transition-state theory on HSE06-D3(BJ)//r2SCAN+rVV10 (no better than guessing on published processes) gives the initial uptake of trichloro(cyclopentadienyl)hafnium with no inhibitor on Si(100)-(2×1), with one H on each dimer atom versus amorphous SiO2 with 4.1 OH per nm² (precursor at 10 Pa) (remark: r2SCAN+rVV10 missed its lab check on sticking probabilities; first steps on ideal surfaces, not a film's selectivity; one patch of a glass that a learned potential made; the limits are for a further step that takes 1 s or no time; the slab has a lower form; this approach missed its lab check on selectivity; uptake on H-terminated Si may be too low; uptake on SiO2 may be too low) a lower bound for the base-10 logarithm of the ratio of uptake rates on H-passivated Si versus SiO₂ at 150 °C of -22.0, a lower bound for the base-10 logarithm of the ratio of uptake rates on H-passivated Si versus SiO₂ at 250 °C of -18.1, a lower bound for the base-10 logarithm of the ratio of uptake rates on H-passivated Si versus SiO₂ at 350 °C of -15.1, an upper-bound log10 relative uptake rate on H-passivated Si with respect to SiO₂ at 150 °C of -11.8, an upper-bound log10 relative uptake rate on H-passivated Si with respect to SiO₂ at 250 °C of -9.6 and an upper-bound log10 relative uptake rate on H-passivated Si with respect to SiO₂ at 350 °C of -7.9.